First-principles data

diamond-cubic Ge, Cr interstitial, at the measured lattice, charge +1, spin 5/2, about Td symmetry, nucleus: Ge with 4 Ge at 2.43 to 2.51 Å and 1 Cr at 2.58 Å, 2.58 Å from the atom with the most spin, mean of 4 alike | r²SCAN on HSE06 geometries (remark: the isotropic part lacks core polarization) | isotropic hyperfine coupling A_iso of the ⁷³Ge nucleus: 2.46 MHz | ⁷³Ge axial hyperfine parameter b (defined by A∥ = a + 2b): 0.38 MHz
amorphous indium gallium zinc oxide with an atomic ratio of In:Ga:Zn = 1:1:2, Zn atom (neighbours O at 1.90 and 1.95 Å; nearest metal Ga at 2.82 Å; 1.78 Å from the defect) at an O vacancy with one H 3.4 Å away (charge 0; as H on metal; the missing O was bonded to 1 Ga and 3 Zn; the metals nearest to the vacant site are Zn at 1.8 Å, Ga at 1.8 Å, Zn at 2.9 Å, Zn at 3.4 Å and Zn at 3.4 Å) | HSE06 on r²SCAN geometries (remark: not checked against measurements; a learned potential made the glass; the isotropic part lacks core polarization; this form is never the stable one in HSE06) | contact hyperfine coupling to the Zn-67 nucleus: 273 MHz | ⁶⁷Zn hyperfine coupling Axx (smallest-magnitude principal value): 260 MHz | intermediate-magnitude principal value of the ⁶⁷Zn hyperfine tensor: 266 MHz | zinc-67 principal hyperfine parameter A of largest magnitude: 293 MHz
•N≡Si2Ga dangling bond with an added F, near the interface of Si3N4 on polar-face GaN, 1.3 Å deep in a-Si3N4 on Ga-face GaN (0001), interface 1 | HISS (remark: one site in one model; a lower structure may be missing; the passivant also bonds to other atoms; the passivant doesn't stay bonded at the defect; the defect moves or rebonds away from this site; the same calculation in HSE06 missed its lab check) | energy of the 0/-1 transition level relative to the valence-band edge of GaN: 1.11 eV
rutile GeO2 (P42/mnm) with Ce/(Ce+Ge) = 6.25% (2.2×10²¹ cm⁻³), periodic neutral doping, host r2SCAN lattice, site symmetry 2/m 2/m 2/m, without spin-orbit coupling | TASK on r²SCAN geometries (remark: not checked against measurements; another form is close in energy, and other methods may prefer it) | calculated mean energy of the lowest dopant-induced gap band relative to the valence-band maximum: 3.20 eV | calculated E_min(IB) − E_VBM for the lowest in-gap impurity band: 2.98 eV | calculated upper edge of the lowest impurity band in the forbidden gap relative to the valence-band top: 3.36 eV | lowest gap impurity band occupation: 0.0 % | Ce-projected weight of the lowest gap impurity band: 98 % | Ce neighbor projection of the lowest in-gap impurity band: 2 %
alpha-quartz GeO2 (P3121, trigonal), N–Y defect pair (N(O)–Y(Ge)), charge +1, spin 1/2, about C1 symmetry, nucleus: Y with 5 O at 2.05 to 2.81 Å and 1 N at 2.37 Å, part of the defect, 2.37 Å from the atom with the most spin | r²SCAN on HSE06 geometries (remark: a lower, rearranged state exists; the isotropic part lacks core polarization) | ⁸⁹Y Fermi contact coupling a_iso: 7.92 MHz | anisotropic ⁸⁹Y hyperfine parameter b (A∥ = a + 2b): -0.88 MHz
ordered Hf0.5Zr0.5O2 (Pc, monoclinic), Sc–vacancy defect pair (Sc(Hf)–V(O)), 2Hf+2Zr-coordinated O site (mean 2.19 Å), net spin polarization 1 μB in the 0 charge state and 0 μB in the -1 charge state, 0 state taken in its metastable configuration | HISS (remark: such barriers missed their lab check, and real ones can be far lower) | classical e⁻ capture barrier (CCD curve crossing, q_initial = 0): 0.17 eV | Marcus barrier for electron capture in charge state 0: 0.14 eV
cubic BN (F-43m) with Be on 1.56% of the B sites (1.3×10²¹ cm⁻³), periodic array of neutral dopants, at the undoped r2SCAN lattice, no spin-orbit coupling | HSE06 on r²SCAN geometries (remark: not checked against measurements) | band velocity at the Fermi surface normalized to the undoped band's (corrected for the dopant array's band folding): 0.94 | Bloch character of the unfolded band at the Fermi energy: 88 % | projection of the band onto Be atoms at the Fermi surface: 2.0 % | contribution of the replaced host atom to the band at the Fermi surface before doping: 0.3 %
surface formed by adsorbing 0.9 O per nm² on clean NiSi(010) (Miller indices in the Pnma cell whose shortest axis is b), 1.13 nm² slab cell | r²SCAN+rVV10 (remark: a rebuilt layer, which a real surface needn't reach; from a provisional projection; the starting surface has a lower form) | mean ICOHP of the intact Si–Ni back bonds before modification, for surface Si bonded to 1 O of the added atoms: -1.83 eV | final-state average ICOHP of the unbroken back bonds to Ni of surface Si atoms having 1 added O neighbours: -2.20 eV
Nb_Hf point defect close to the interface of amorphous HfO2 on amorphous SiO2, distance to interface 2 = 0.2 Å, in a-HfO2, O coordination number 7 | HSE06 (remark: one site in one model; the glass itself may hold the carrier; includes a wider rearrangement of the stack; not converged with the cell's size; this method missed its lab check) | vertical trap level ET − EV(a-HfO2) for charge -3 → -4: 6.11 eV | lattice relaxation energy following the vertical -3 → -4 transition: 0.64 eV | vertical trap level ET − EV(a-HfO2) for charge -4 → -3: 4.41 eV | lattice relaxation energy following the vertical -4 → -3 transition: 1.07 eV | mass-weighted structural difference between the equilibrium geometries in charge states -3 and -4: 2.9 amu^½ Å
dissociation of adsorbed CHN(CH)CH2CHN into adsorbed CHN(CH)CHCHN and H on the Co/Si-terminated CoSi2(110) surface | optB88-vdW//rev-vdW-DF2 (remark: not checked against measurements) | ΔEr (each adsorbed species calculated separately): 0.06 eV
beta-Si3N4, O–vacancy defect pair (O(N)–V(N)), 3-fold Si-coordinated N site (mean distance 1.73 Å) and 3-fold Si-coordinated N site (mean distance 1.74 Å), total magnetic moment 0 μB for q = 0 and 1 μB for q = -1, metastable configuration for q = 0 | DD-r²SCAN + one-dimensional multiphonon theory with HSE06 coupling (remark: from an extrapolated curve; such values missed their lab check badly, and real capture can be far faster) | σn (direct multiphonon, 300 K, q = 0): 2.7e-22 cm²
TiSi2 (P6222, hexagonal), C40 crystal, stretched in the [0001] direction, cell otherwise free to relax | PBEsol (remark: the same calculation in r2SCAN missed its lab check; in r2SCAN an instability sets in before the peak) | ideal tensile strength (first maximum of the true stress): 36.2 GPa
amorphous indium gallium zinc oxide with an atomic ratio of In:Ga:Zn = 4:1:1, Ga atom (bonded to 5 O at 1.87 to 2.07 Å), pristine structure from quench run 6 | r²SCAN with semicore states (remark: such values missed their lab check; a learned potential made the glass) | ⁷¹Ga QCC (C_Q): -19.2 MHz
h-BN, Li substituting for B | HSE06 (remark: the host's gap may be too narrow) | transition level ε(+/0) measured from the VBM: 0.31 eV | transition level ε(+/0) measured down from the CBM: 5.20 eV
bare Al(111), reaction AlHMe2 → AlMe2* + H* (dissociative adsorption), 1.10 nm² cell | r²SCAN+rVV10 | R(Al-H) in the transition-state geometry, bond broken: 2.83 Å | lower bound on the imaginary frequency of the transition state: 315 1/cm
(001)-oriented polar orthorhombic Hf0.5Zr0.5O2 (space group Pca2_1) between short-circuited titanium-terminated TiB2(0001) electrodes, 8 cation layers thick, ordered alloy, AlB2-type TiB2 strained to match the film, abrupt interfaces, single domain, polarization relative to cubic fluorite | RPBE on r²SCAN+rVV10 geometries (remark: not checked against measurements; a band edge is near the Fermi level in r2SCAN+rVV10, so carriers may spill into the film) | through-thickness electric field in the film (positive along P, negative against it): -3.7 MV/cm
SnF4 (001), ligand transfer F* + AlCl2(CH3) → Cl* + AlFCl(CH3), which hands Cl to a top Sn atom (originally bonded to 6 F), 1.65 nm² slab cell | r²SCAN+rVV10 (remark: this method missed its lab check on barriers; a higher saddle may lie on the way) | intrinsic activation energy (relative to the adsorbed reactant): 0.30 eV | energy of the TS referenced to the separated reactants: -1.02 eV | Ea,rev (from the adsorbed products): 0.70 eV | overall barrier including desorption (largest rise from any state to a later one): 1.18 eV
C (Fd-3m), B on C's site next to interstitial C, in its lowest form at each charge | DD-r²SCAN | lowest principal elastic dipole moment at charge +1 and EF = Ev (positive sign: defect expands the lattice): 17.2 eV | intermediate principal value of the elastic dipole tensor (positive = expansive) for charge state +1, Fermi level at the VBM: 27.6 eV | maximum eigenvalue of the elastic dipole tensor Pij for q = +1 and EF = E_VBM (positive = expansive): 51.9 eV
inner-sphere complexation of [HfCl2(H2O)5]²⁺ with Cl⁻ in water to give [HfCl3(H2O)4]⁺ and H2O | DLPNO-CCSD(T)/CBS//B3LYP-D4 plus ωB97M-V/SMD solvation with no outer waters (remark: the same calculation in ωB97M-V/SMD missed its lab check; the method's mean absolute error on like measurements is 9.5 log units) | lg K for complex formation at 25 °C: 10.9
hydroxylated α-cristobalite SiO2(101) (single silanols, 4.9 OH/nm²), reaction O-H* + SiMe2Cl2 → O-SiMe2Cl* + HCl (first ligand exchange), A_cell = 1.63 nm² | transition-state theory on rev-vdW-DF2//r²SCAN+rVV10 (remark: r2SCAN+rVV10 missed its lab check on barriers) | log10 surface reaction rate constant (s⁻¹, from the adsorbed state, 300 °C): 4.6 | log10 surface reaction rate constant (s⁻¹, from the adsorbed state, 400 °C): 5.7
isolated (10-10)-oriented La2O3 film with 4 cation layers, taken from the hexagonal P-3m1 structure, 3.9 × 3.9 × 6.1 Å cell setting, 2×1 lateral supercell, uptake of 2 H2O per 48 Å² of each surface | r²SCAN+rVV10 (remark: not checked against measurements; sensitive to the arrangement of H) | effective co-ordination number of cation layer 1, counting inwards from the face whose vacuum level is higher: 5.9 | effective co-ordination number of cation layer 2, counting inwards from the face whose vacuum level is higher: 6.1 | effective co-ordination number of cation layer 3, counting inwards from the face whose vacuum level is higher: 6.1 | effective co-ordination number of cation layer 4, counting inwards from the face whose vacuum level is higher: 5.8
bare Nb(100) slab, recoil ejection of Nb from the surface, topmost Nb atom kicked along the outward surface normal, bonded by 9 Nb-Nb bonds, 0.87 nm² supercell, T = 0 K | r²SCAN molecular dynamics (remark: this method missed its lab check on differences between elements' cohesive energies; from the kinematics of one elastic head-on hit from behind, so not a sputtering threshold) | minimum He ion energy needed to transfer the threshold recoil energy: 46.8 eV | minimum Ne ion energy needed to transfer the threshold recoil energy: 12.6 eV | minimum Ar ion energy needed to transfer the threshold recoil energy: 8.82 eV | minimum Kr ion energy needed to transfer the threshold recoil energy: 7.44 eV | minimum Xe ion energy needed to transfer the threshold recoil energy: 7.64 eV | min. e-beam energy for threshold recoil: 252 keV
amorphous indium gallium zinc oxide with an atomic ratio of In:Ga:Zn = 1:2:1, O atom (bonded to 3 In and 1 Ga; 3.10 Å from the defect) at an O vacancy holding one H (charge +1; as H on metal; the missing O was bonded to 1 In and 2 Ga; nearest metals Ga at 1.6 Å, Ga at 2.8 Å, In at 2.8 Å, In at 2.9 Å and Zn at 3.2 Å) | HSE06 on r²SCAN geometries (remark: such values missed their lab check; a learned potential made the glass; the sign means little, as η is near 1) | ¹⁷O quadrupole coupling C_Q (eQV_zz/h): -3.27 MHz
C_i point defect near the interface of a-Al2O3 on a-InGaZn4O7, 5.7 Å into the amorphous InGaZn4O7 from interface 2, bonded to 3 O at charge +4, bonded to 1 In + 2 O at charge +2 | HSE06 (remark: one site in one model; its depth differs with its charge) | total spin magnetization in charge state +3: 1 μ_B | nearest-neighbor distance of the C atom, to O, charge state +3: 1.224 Å | intrinsic atomic orbital (IAO) partial charge of C in charge state +3: 0.47 e | peak single-atom spin from Hirshfeld population analysis, on C, in the +3 charge state: 0.52 μ_B